Simulation summary

W(110) (clean) vs. a-SiO$_2$ (4.1 OH nm⁻²), initial uptake of dichlorobis(cyclopentadienyl)hafnium after the inhibitor aniline (100 Pa; a layer with a one-molecule gap in each cell wherever it stays), gas-phase precursor at a pressure of 10 Pa; transition-state theory on rev-vdW-DF2//r2SCAN+rVV10 (no better than guessing on published processes) (remark: this method missed its lab check on sticking probabilities; first steps on ideal surfaces, not a film's selectivity; one patch of a glass that a learned potential made; the limits are for a further step that takes 1 s or no time; the reference surface relaxed to a lower form; the slab has a lower form; this approach missed its lab check on selectivity; uptake on SiO2 may be too low; uptake on W(110) may be too high); minimum log10 ratio of the uptake rate on W(110) to that on SiO$_2$ at 250 °C 2.1; minimum log10 ratio of the uptake rate on W(110) to that on SiO$_2$ at 350 °C -0.1; upper end of the range of log10(rate on W(110) / rate on SiO$_2$) for uptake at 250 °C 4.5; upper end of the range of log10(rate on W(110) / rate on SiO$_2$) for uptake at 350 °C 4.9
CO/α-cristobalite SiO$_2$(101) with 4.9 Si–CH$_3$ nm⁻², coverage 0.61 per nm², reacted: C2H3O (with CH3 from the surface, on Si); RPBE-D3//r2SCAN+rVV10 (remark: not checked against measurements; other products may be lower); reactive adsorption energy E$_{ads}$ vs. gas-phase adsorbate (more negative = stronger binding) -0.03 eV
the reaction Ta((CH3)3CNH)(NH2)* + H* → Ta(NH2)* + (CH3)3CNH2* on N-terminated ε-TaN(10-11); harmonic transition-state theory on rev-vdW-DF2 (remark: this method missed its lab check on barriers); log10 of the site-normalized forward rate constant in s⁻¹ at unit coverages, 200 °C -9.5; log10 of the site-normalized forward rate constant in s⁻¹ at unit coverages, 300 °C -5.4; log10 of the site-normalized forward rate constant in s⁻¹ at unit coverages, 400 °C -2.5; log10 of the reverse rate coefficient in s⁻¹ per surface site at 300 °C, for unit coverages of the reacting species 5.0
monoclinic (P21/c) ZrO2 with uncompensated vacancies on 1.56% of the O sites, stress-free, Zr32O63 cell; PBEsol (remark: not checked against measurements); energy above the polar orthorhombic phase (Pca2_1) -46.5 meV per formula unit
amorphous In-Ga oxide (In:Ga = 1:5), Ga atom (bonded to 4 O; 3.23 Å from the defect) at an O vacancy holding one H (charge +1; as H on metal; the missing O was bonded to 3 Ga; nearest metals Ga at 1.8 Å, Ga at 2.2 Å, Ga at 2.3 Å, Ga at 2.8 Å and Ga at 3.4 Å); LAK on r2SCAN geometries (remark: such values missed their lab check; a learned potential made the glass); ⁷¹Ga quadrupolar coupling constant C_Q 18.7 MHz
Langmuir–Hinshelwood step H$_2$* + O* → OH* + H* on Al-terminated RuAl(100); rev-vdW-DF2 (remark: this method missed its lab check); E$_{TS}$ − E$_{IS}$, with the reactants adsorbed separately as the initial state 0.22 eV
2×1-reconstructed Si(100) slab with both atoms of every dimer singly H-terminated, N atom (in N2, which has no bond to the surface; bonded to N; one of 2 alike) of reacted N2O (split into N2 (with no bond to the surface) and O (on Si)), surface coverage 0.85 nm⁻²; HSE06 ΔSCF on r2SCAN+rVV10 geometries (remark: other products may be lower; less sure, as electrons probably drifted into a level that the hole pulls down; a charge-transfer final state, so the main line may lie higher); N 1s core-electron binding energy (CEBE) from the adsorbate-free substrate's vacuum level on a scale anchored to one measured line 406.47 eV
MoO$_2$Br$_2$(a) → MoOBr$_2$(a) + O(a) on the Mo(110) facet; rev-vdW-DF2 (remark: it probably has a faster way to split; further bonds break past the saddle); Mo-O bond length in the transition state (breaking bond) 2.71 Å; magnitude of the TS imaginary frequency with the slab atoms held fixed 41 cm^-1; Bader charge on the adsorbate in the transition state (net) -2.51 e; ΔE$_{ZPE}$‡ for the forward reaction -0.02 eV
alpha-Al2O3 (R-3c), K on Al's site, charge -2, K relaxed off the site, no free-carrier scattering, 1e20 defects/cm³, averaged over directions; PBEsol (partly with r2SCAN force constants) + T-matrix and Boltzmann transport (remark: the same calculation in r2SCAN missed its lab check on dopants that give free carriers); lattice thermal conductivity at 300 K with defect scattering from the mass difference only 35.8 W/(m·K)
HCl adsorbed on bare β-Si3N4(0001), coverage 0.67 per nm², intact; r2SCAN+rVV10 (remark: not checked against measurements; the surface is metastable, as it has a lower form; at best metastable, as a reacted form is lower in r2SCAN+rVV10); E$_{slab}$+ads − E$_{slab}$ − E$_{ads}$,free -0.77 eV
solid W(C12H10N3)2(NtBu)2 (C12H10N3 has SMILES c1ccc(N=N[N-]c2ccccc2)cc1), molecular crystal in the P$\bar{1}$ structure, primitive cell of 2 formula units; r2SCAN-D4//rev-vdW-DF2 (remark: the same calculation in rev-vdW-DF2 missed its lab check on differences between like compounds); electronic sublimation energy (no vibrational corrections) 167.3 kJ/mol; enthalpy of sublimation at 298 K, estimated as the static sublimation energy minus 2RT 162.4 kJ/mol; D4 vdW part of the vibrationless sublimation energy 121.3 kJ/mol
a-InGaZnO$_4$ (cooling rate 3 K/ps), O atom (bonded to 1 In, 1 Ga and 1 Zn; 3.24 Å from the defect) at interstitial H (charge +1; as a hydroxyl; nearest metals In at 2.3 Å, Zn at 2.4 Å, Zn at 2.4 Å, Ga at 2.7 Å and In at 2.8 Å); r2SCAN (remark: not checked against measurements; a learned potential made the glass; includes a lasting rearrangement of the glass; without the cell's charged background, about 0.2 eV higher per unit of positive charge; with the core hole its sign may differ); ΔE$_B$(O 1s, initial state) with respect to the pristine-film O average 0.12 eV; initial-state contribution to the O 1s binding energy shift, referenced to the same atom with no defect present -0.06 eV
AlMe3 adsorbed on hydroxylated anatase TiO2(001), with 4.7 terminal OH per nm², coverage 0.78 per nm², reacted: split into AlCH3 (on O) and C2H6 (unbound), 2 Al-C bonds opened and 1 C-C bond formed; r2SCAN+rVV10 (remark: not checked against measurements; electrons probably enter the slab's conduction band, so it's sensitive to the cell and method; the real surface's reconstruction is left out; counts from the monomer, though the vapour can be largely dimers; other products may be lower); reactive adsorption energy E$_{ads}$ vs. gas-phase adsorbate (more negative = stronger binding) -2.45 eV
TiSi$_2$(111) surface reaction Si$_2$H$_6$* → SiH$_3$SiH$_2$* + H* (C54 structure, Si-terminated slab, 10.3 at./nm² of preadsorbed Cl), supercell area of 1.36 nm²; rev-vdW-DF2 (remark: this method missed its lab check on clean surfaces' barriers; the surface itself rearranges; the layer rearranges into a lower form than its reference; an adsorbed state may be short-lived; it may split as it lands; the layer has a lower arrangement that the search missed; the barrier may be too high, as the path starts above the reactants' lowest state; counts from the reactant's rearranged layer; the top may be too high, as its layer is in a higher form than the reactant's; may include a further rebuilding of the surface); forward barrier E$_a$,fwd, referenced to the adsorbed reactant 1.50 eV
gaseous SiS, name: silicon monosulfide; binary-encounter-Bethe (BEB) theory on Hartree-Fock orbitals with an ωB97M-V threshold (remark: not checked against measurements); electron-impact ionization rate constant (Maxwellian EEDF, T$_e$ = 2 eV) 3.6e-16 m³/s; electron-impact ionization rate constant (Maxwellian EEDF, T$_e$ = 3 eV) 2.7e-15 m³/s; electron-impact ionization rate constant (Maxwellian EEDF, T$_e$ = 5 eV) 1.6e-14 m³/s; electron-impact ionization rate constant (Maxwellian EEDF, T$_e$ = 10 eV) 6.8e-14 m³/s
TiPdGe (Pnma), r2SCAN structure, axes b < a < c; r2SCAN + SOC (remark: its Fermi surface is small, so slight doping could change this greatly); ρλ along the a axis at constant λ 195 ×10⁻¹⁶ Ω m²; resistivity–mean free path product for transport along b, constant-λ approximation 132 ×10⁻¹⁶ Ω m²; ρ₀λ product along c (constant mean free path approximation) 181 ×10⁻¹⁶ Ω m²; product of bulk resistivity and electron mean free path ρ$_{0λ}$ (constant λ, conductivity averaged over directions) 164 ×10⁻¹⁶ Ω m²
an adlayer of CH3 on Hf/N-terminated HfN(100), 1.03 nm² cell; optB88-vdW//rev-vdW-DF2 (remark: not checked against measurements; the surface itself rearranges; a forced packing, past saturation; the program warned about an electronic state); mean energy of adsorption per adsorbed species at 12.7 nm⁻² (more negative = stronger binding, zero = unbound) -1.38 eV
dissociation of aqueous C$_5$H$_{12}$NO$_2$S⁺ into H⁺ and C$_5$H$_{11}$NO$_2$S, ligand, in any protonation state: L-methioninate; r2SCAN-D4/SMD//B3LYP-D4 with 12 explicit outer waters (remark: the method's mean absolute error on like measurements is 2.0 log units); pK_a at 25 °C -0.6
CH$_3$C(C)CH$_2$ on the mixed aluminum/nickel-terminated NiAl (110) surface; rev-vdW-DF2; net atoms-in-molecules (AIM) charge of the adsorbate -1.34 e; adsorption-induced work function change at a coverage of one adsorbate per 0.94 nm² -0.68 eV; highest harmonic vibrational frequency of the adsorbate 3061 cm^-1
reaction of H$_3$O⁺(aq) with the SiO$_2$ model cluster Si(OSiH$_3$)(OH)$_2$-OSiH$_3$ that hydrolyzes the Si–O bond, 3 additional explicit water molecules, 1 M etchant, associative mechanism; ωB97M-V/SMD//B3LYP-D4 (remark: this method missed its lab check; probably too high, as the hydronium must stay beside the bond); electronic energy ΔE of the product complex referenced to the free reactants -19.4 kJ/mol
gaseous MgMe(NH2), name: amido(methyl)magnesium; binary-encounter-Bethe (BEB) theory on Hartree-Fock orbitals with an ωB97M-V threshold (remark: not checked against measurements); total electron-impact ionization cross section at 70 eV 8.93 Å²; total electron-impact ionization cross section at 100 eV 8.47 Å²; total electron-impact ionization cross section at 200 eV 6.49 Å²; total electron-impact ionization cross section at 500 eV 3.70 Å²; total electron-impact ionization cross section at 1000 eV 2.22 Å²
a free-standing (100) film of 8 cation layers cut from tetragonal (P42/nmc) ZrO2, indexed on a 3.6 × 3.6 × 5.2 Å cell, with 1 HF taken up on each face per 37 Å² cell; PBEsol on r2SCAN+rVV10 geometries (remark: not checked against measurements; sensitive to the arrangement of H); vacuum-level difference ΔE$_{vac}$ between the two sides (absolute value) 0.00 eV
the reaction SiBr2N(CH3)2* → SiBrN(CH3)2* + Br* on Si-terminated hexagonal MoSi2(10-11); harmonic transition-state theory on RPBE//rev-vdW-DF2; lg(k$_{fwd}$/s⁻¹) at 200 °C 11.0; lg(k$_{fwd}$/s⁻¹) at 300 °C 11.3; lg(k$_{fwd}$/s⁻¹) at 400 °C 11.5
surface dissociation step CH$_2$NH$_2$* + * → CH$_2$NH* + H* on Al/Ir-terminated IrAl(110); optB88-vdW//rev-vdW-DF2 (remark: not checked against measurements); reaction energy E$_{rxn}$, non-interacting separate adsorbates -0.17 eV